compound & space group & case & method & remark & log10 of the defect's own diffusion coefficient in cm²/s at 300 °C (along c) \\
\hline
LaSi2 & I41/amd & interstitial La & RPBE + transition-state theory with r²SCAN vibrations & the same calculation in r2SCAN missed its lab check on diffusion in compounds; its lowest form is La on Si's site plus Si interstitial; a lower path may exist & -13.7 \\
Ru$_{2}$Al$_{3}$ & I4/mmm, No. 139 & point defect Al$_{i}$ & r²SCAN + transition-state theory with r²SCAN vibrations & this method missed its lab check on diffusion in compounds; a lower path may exist; uses lower magnetic states in which it wasn't relaxed & -18.6 \\